First-principles data

## bare α-quartz SiO2(0001), closed by siloxane bridges, etch step (*O)3SiF + HF(g) + H2O(g) → (*O)2SiF2 + *OH + H2O(g) (HF breaking the Si-O back bond, with H2O as the proton's relay; once the site has reacted with 1 HF), 1.44 nm² cell
HSE06-D3(BJ)//r²SCAN+rVV10 results
remark: r2SCAN+rVV10 missed its lab check on barriers
activation barrier relative to the adsorbed reactants: 0.69 eV
barrier height relative to the separated reactants: -0.11 eV
backward barrier from the surface-bound products: 0.11 eV

## germanium (100) surface in the 2×1 reconstruction with one hydrogen atom at each end of every dimer, etch step (*Ge)2(*GeH)Ge• + C2F6(g) → (*Ge)2(*GeH)GeF + CF3(CF2)(g) (the dangling bond taking F from C2F6), 1.28 nm² surface cell
rev-vdW-DF2//r²SCAN+rVV10 results
remark: r2SCAN+rVV10 missed its lab check on barriers; semilocal DFT tends to lower or remove radicals' barriers
activation barrier relative to the adsorbed reactants: 1.11 eV
barrier height relative to the separated reactants: 0.89 eV
backward barrier from the surface-bound products: 0.57 eV
overall activation energy (maximum energy rise from any state to any later state, desorption included): 1.11 eV